{"formula": "Ge", "case": "C–vacancy pair, at the measured lattice, charge -2, spin 1, about Cs symmetry, nucleus: Ge with 4 Ge at 2.46 to 2.52 Å, 4.87 Å from the atom with the most spin, mean of 2 alike", "xc": "PBEsol on HSE06 geometries", "remark": "the isotropic part lacks core polarization", "⁷³Ge Fermi contact hyperfine interaction [MHz]": -10.4, "⁷³Ge axial hyperfine parameter b (defined by A∥ = a + 2b) [MHz]": -1.31}
{"formula": "rutile GeO2", "case": "Cd-for-Ge substitution, charge -1, spin 1/2, about D2h symmetry, nucleus: Ge with 6 O at 1.83 to 1.93 Å, 2.92 Å from the atom with the most spin, mean of 2 alike", "xc": "HSE", "remark": "the isotropic part lacks core polarization", "⁷³Ge Fermi contact hyperfine interaction [MHz]": 11.1, "⁷³Ge axial hyperfine parameter b (defined by A∥ = a + 2b) [MHz]": -0.11}